First-principles data

Q: What does HSE give for Nb3Co2Ga3 (space group P-62m)?
A: The energy of formation is -0.28 eV per atom.

Q: What does r²SCAN give for beta-NaFeO2-type MgSiN2 ((001)-plane biaxial strain: -0.8%)?
A: The lowest optical phonon at the zone centre (negative if imaginary) is 219.3 cm⁻¹, the mean electronic relative permittivity is 4.061 and the long-wavelength refractive index (mean over directions) is 2.015.

Task: estimate the r²SCAN+rVV10 result for VPt2Ag (space group P4/mmm).
Answer: energy of formation -0.41 eV per atom

Q: What does PBEsol+SOC give for ScSeCl (space group F-43m)?
A: The computed smallest direct gap is 1.320 eV.

Task: estimate the PET-OMat-S+D3(BJ) (machine-learned potential) result for PbSb2O6-type CaSb2O6 (space group P-31m) ((0001)-plane biaxial strain: -4.5%).
Answer: mean lattice thermal conductivity at 300 K 11.95 W/(m K), lattice thermal conductivity across the c axis at 300 K 14.01 W/(m K), lattice thermal conductivity along the c axis at 300 K 7.825 W/(m K) and mean lattice thermal conductivity at 300 K with a single isotope of each element 12.07 W/(m K)

Q: What does MACE-MPA-0 (machine-learned potential) give for WMn2Pt (space group P4/mmm)?
A: The highest zone-centre vibration of the computed cell is 247.0 cm⁻¹.

Task: estimate the GGA-PBEsol result for Mg4PtCu (space group I422) (remark: doubtful).
Answer: density of states within about 0.2 eV of the Fermi level 0.432 states/eV per atom

Task: estimate the r²SCAN result for In3Sn (space group Pmmn) (remark: doubtful).
Answer: energy of formation 0.07 eV per atom